Calculated properties

Q: What does r2SCAN-L give for VReP2 in P-3m1?
A: The atomic volume is 13.7 A^3/atom.

Task: estimate the SevenNet-l3i5 (machine-learned potential) result for Al₂ZnPtCa in I4mm, #107.
Answer: atomic volume 19.6 A^3/atom

Q: What does r2SCAN give for MgCaSr₂O₄ in I4̄m2, #119?
A: The atomic volume is 14.5 A^3/atom.

Task: estimate the PBEsol result for ZnHg₄S₅ in I4̄m2, #119.
Answer: atomic volume 24.0 A^3/atom

Task: estimate the PET-OMAD-S (machine-learned potential) result for Hg₃BeS₄ in I4̄2m, #121 (under biaxial strain of +1% in the (001) plane).
Answer: atomic volume 21.9 A^3/atom

Q: What does HSE06 give for ScHf4Ti in Amm2 (+2.4% biaxial strain in the (100) plane)?
A: The atomic volume is 22.7 A^3/atom.

Task: estimate the SevenNet-l3i5 (machine-learned potential) result for AlLiNa₂H₆ in Fm3̄m, #225.
Answer: atomic volume 10.0 A^3/atom

Q: What does HSE06 give for ZnLiNO₄ in I4̄, #82?
A: The atomic volume is 10.4 A^3/atom.